formula, space group, case, theory, remark, "ΔE_form at ε_vol = -1.5% (hydrostatic), q = -1, E_F at VBM [meV]", "ΔE_form at ε_vol = +1.5% (hydrostatic), q = -1, E_F at VBM [meV]", "E_form(ε_biax = -2%) − E_form(ε_biax = 0), (001) plane, q = -1, E_F = E_V [meV]", "E_form(ε_biax = +2%) − E_form(ε_biax = 0), (001) plane, q = -1, E_F = E_V [meV]", "ΔE^f (q = -1, E_F = E_v, σ ∥ [100], ε = -1%) [meV]", "ΔE^f (q = -1, E_F = E_v, σ ∥ [100], ε = +1%) [meV]"
hafnium oxide, No. 29, "La_Hf-Ta_Hf associate, global-minimum configuration found for each charge state", HSE06, the supercell may bias an open shell's anisotropy; not checked against measurements, 275, -259, 457, -448, 57, -57